Calculated properties

Compound & Symmetry & System & Theory & Result \\
\hline
InGaSSe & R3m & +3% uniaxial strain along [11-20] & MACE-MPA-0+D3(BJ) (machine-learned potential) & energy relative to the unstrained cell 5.124 meV/atom; uniaxial stress, positive in tension 2.047 GPa \\
NbWSe4 & - & nanosheet & r²SCAN+rVV10 & density of states within about 0.2 eV of the Fermi level 0.469 states/eV per atom \\